DFT results

With HSE06 hybrid DFT, we obtain for a substitutional Rh impurity at the Al site (RhAl) in alpha-Al$_{2}$O$_{3}$ [No. 167] (charge -1, spin 1/2, about C1 symmetry, nucleus: Rh with 6 O at 2.03 to 2.21 Å, part of the defect and with the most spin) a Voronoi spin population of the atom of 0.771 electrons, a N$_{s}$↑ − N$_{s}$↓ in the atom's PAW sphere of 0.003 electrons, a p-orbital spin population in the atom's PAW sphere of -0.001 electrons and a d-orbital spin population in the atom's PAW sphere of 0.768 electrons.
Calculations on the aqueous oxidation of the Ge-Ge bond of GeH3-GeH3 (a cluster model of germanium) by H2O2 with NH3 (3 further explicit waters, etchant at 1 mol/L, its parts already together, one-step oxidation) with PBE0-D3(BJ)/SMD//B3LYP-D4 (remark: this method missed its lab check; ωB97M-V's barriers for Ge and SiGe are far above those from measured etch rates) yield an activation free energy at 25 °C (largest rise from the reactants or any earlier minimum) of 133.5 kJ/mol and a log10(k$_{Eyring}$/s⁻¹) per bond at 25 °C with 1 mol/L pre-associated etchant of -10.6.
With r2SCAN with HSE06 band edges, we obtain for a substitutional Co impurity at the Al site (CoAl) in InAl$_{3}$P$_{4}$ [No. 215] (chemically ordered alloy) (remark: this method missed its lab check on levels) a no-phonon line energy for electron trapping by the defect in charge state 0 of 1.66 eV, a Franck–Condon shift for electron capture at charge 0 of 0.29 eV, an average phonon energy for electron capture in charge state 0 of 37 meV, a lower limit on the Huang–Rhys factor for electron capture by a center of charge 0 of 7.8, a classical ΔE$_{b}$ for nonradiative electron capture at charge 0 of 1.65 eV and a PL FWHM (300 K, electron capture, initial charge 0) of 0.31 eV.
With DD-r2SCAN, we obtain for a substitutional Co impurity at the La site (CoLa) in A-La$_{2}$O$_{3}$ (total magnetic moment 6 μB for q = +2 and 5 μB for q = +1) (remark: the same atoms are lower as another defect; the spin is unsure; such values missed their lab check) an E(q = +2, R$_{eq}$ of q = +1) − E(q = +2, R$_{eq}$ of q = +2) of 1.08 eV, a Huang–Rhys factor in charge state +2, starting from the geometry of charge state +1 of 40, an effective mode energy in charge state +2, one-dimensional +2/+1 configuration coordinate of 22 meV, an E(q = +1, R$_{eq}$ of q = +2) − E(q = +1, R$_{eq}$ of q = +1) of 1.20 eV, a Huang–Rhys factor in charge state +1, starting from the geometry of charge state +2 of 41 and an effective mode energy in charge state +1, one-dimensional +2/+1 configuration coordinate of 25 meV.
Calculations on the gas-phase ligand exchange MoH3Cl2 + SiH4 → MoH4Cl + SiH3Cl with ωB97X-D3(BJ) yield a new Mo–H bond length in the first product of 1.64 angstrom, a Mayer bond order of the first product's new molybdenum–hydrogen bond of 0.92, a Hirshfeld stockholder charge on the first product's molybdenum atom of 0.52 e, a r_Si–Cl (new bond in product 2) of 2.05 angstrom, a second-product Mayer bond order for the newly created Si–Cl bond of 1.13 and a Hirshfeld partial charge q(Si) in the second product of 0.34 e.
With rev-vdW-DF2, we obtain for HCN adsorbed on Si-terminated NbSi$_{2}$(10$\bar{1}$2) with 3.9 × 10¹⁴ atoms/cm² of predeposited Si (simulation cell of 1.53 nm² in the surface plane) (remark: the search may have missed a lower arrangement of the layer) a total net Bader charge summed over the adsorbate atoms of -2.69 e, a work function shift upon adsorption of -0.20 eV and an upper end of the adsorbate's harmonic vibrational spectrum of 2901 cm^-1.
With LAK ΔSCF on r2SCAN geometries, we obtain for a Ga atom (neighbours O at 1.82, 1.84 and 1.88 Å; H at 1.56 Å; nearest metal Ga at 2.98 Å; 1.56 Å from the defect) at an O vacancy holding one H (charge -1; as H on metal; the missing O was bonded to 2 In and 1 Ga; nearest metals Ga at 1.9 Å, In at 2.3 Å, In at 2.5 Å, In at 3.6 Å and Ga at 3.7 Å) in amorphous In-Ga mixed oxide with a molar In-to-Ga ratio of 1:1 (remark: not checked against measurements; a learned potential made the glass; it may ionize in a larger cell; metals trap two of the electrons, and in HSE06 such forms are almost never as stable as charge +1; without the cell's charged background, about 0.2 eV higher per unit of positive charge) a ΔBE(Ga 2p) relative to the Ga mean in the defect-free film of -0.21 eV.
Calculations on Os on Hf's site in monoclinic HfO2 [P21/c] (charge -3, spin 1/2, about C1 symmetry, nucleus: Hf with 7 O at 2.05 to 2.21 Å, 3.52 Å from the atom with the most spin, mean of 2 alike) with HSE06 hybrid DFT (remark: hardly checked against measurements for such a metal; this charge is never the stable one; the isotropic part lacks core polarization) yield a ¹⁷⁷Hf principal hyperfine coupling constant (smallest in magnitude) of 8.39 MHz, a ¹⁷⁷Hf principal hyperfine coupling constant (middle by magnitude) of 8.69 MHz and a principal component of A(¹⁷⁷Hf) with the largest absolute value of 10.3 MHz.
With HISS, we obtain for an O vacancy with one H inside, in amorphous InSnO (cation ratio In:Sn = 1:1) (mean of the values at the individual sites) (remark: a learned potential made the glass; not checked against measurements; leaves out levels buried in the valence band, so may be too shallow; some of its traps are shallow in r2SCAN, and may ionise in a larger cell) an occupied KS defect level relative to the CBM, charge state -1 of -1.07 eV.
With HSE06 hybrid DFT, we obtain for the Zr–Hf complex (ZrSi–HfSi) in low quartz (SiO$_{2}$) (energetically preferred configuration in each charge state) (remark: depends on the cell's size; not checked against measurements) a defect relaxation volume in charge state +1 at E$_{F}$ = E$_{VBM}$ of 19.4 Å^3 and a relaxation volume in charge state +1 with the Fermi level at the conduction band minimum of 36.3 Å^3.
Calculations on a layer of atomic F on the Sc-terminated ScSi(010) surface (axes c < a < b, 10.3 F atoms/nm²) with BEEF-vdW on rescaled rev-vdW-DF2 geometries (remark: the same calculation in rev-vdW-DF2 missed its lab check on pure metals) yield a mean adsorption energy per F atom, F taken from gaseous HF minus ½ H$_{2}$, negative if exothermic of -2.02 eV.
Calculations on the third transition state in the aqueous cleavage of the Ta-N bond of TaO(OH)2-NHTaO(OH)2 (a cluster model of the oxidised surface of a nitride of Ta) by HF2⁻ (3 further explicit waters, etchant at 1 mol/L, a path on which the metal first binds the new group; at this point: Ta-N breaks) with ωB97M-V/SMD//B3LYP-D4 yield a Wiberg bond index of the Ta–N bond to the leaving group of 0.04, an IAO charge on the central Ta atom of 2.01 e and an IAO-derived partial atomic charge on the N being displaced of -0.95 e.